Simulation summary

Fe₃Sb₂ in P6₃/mmc by r2SCAN+rVV10 => density 8.15 g/cm³, energy above competing phases 61 meV/atom, cohesive energy 4.01 eV/atom, states at Fermi level 0.23 per eV per atom
AgNbSiS₄ in P-1 by r2SCAN+rVV10 => density 4.06 g/cm³, energy above competing phases 44 meV/atom, cohesive energy 4.69 eV/atom, states at Fermi level 0.23 per eV per atom
W₄Zn₃ in Cm by r²SCAN => density 14.56 g/cm³, energy above competing phases 17 meV/atom, cohesive energy 5.17 eV/atom, states at Fermi level 0.31 per eV per atom
Y₂Te₂S in Pnma by r2SCAN+rVV10 => density 5.24 g/cm³, energy above competing phases 110 meV/atom, cohesive energy 5.18 eV/atom
PdHfO4 in Pca21 by r²SCAN => density 8.54 g/cm³, energy above competing phases 51 meV/atom, cohesive energy 5.71 eV/atom
CuVF₄ in P2₁ by r2SCAN+U => density 4.03 g/cm³, energy above competing phases 137 meV/atom
epsilon-iron oxyhydroxide by r2SCAN+U => density 4.43 g/cm³, energy above competing phases 6 meV/atom [experiment: FeO(OH) (goethite, Pnma): density 4.28 g/cm³ (specific gravity)]
PbMnZrO₅ in C2/m by r2SCAN+U+rVV10 => density 6.71 g/cm³, energy above competing phases 115 meV/atom
YPtBi in F-43m by r2SCAN+D4 => density 10.97 g/cm³, energy above competing phases -168 meV/atom, states at Fermi level 0.01 per eV per atom
Ag₃O in R-3 by r²SCAN => density 9.23 g/cm³, cohesive energy 2.95 eV/atom, states at Fermi level 0.15 per eV per atom
GeTeS₄ in P-1 by r2SCAN+rVV10 => density 3.33 g/cm³, energy above competing phases 82 meV/atom, cohesive energy 3.26 eV/atom
La₃NiO₄ in P3m1 by r²SCAN => density 6.77 g/cm³, energy above competing phases 18 meV/atom, cohesive energy 6.57 eV/atom, states at Fermi level 0.15 per eV per atom